Computed values

Q: What does r2SCAN+rVV10 give for t-phase ZrO2 (space group P42/nmc) with 6.25 cation% Ga and 6.25 cation% Ta (fully relaxed Zr28Ga2Ta2O64 supercell, one special quasi-random structure)?
A: The mass density is 6.317 g/cc.